Calculated properties

Formula & Space group & Case & Theory & ΔE_sub [eV] \\
\hline
NbGe2 & P3212 & V substituting for Nb, 1 in 9 & HSE06 hybrid DFT & 0.85 \\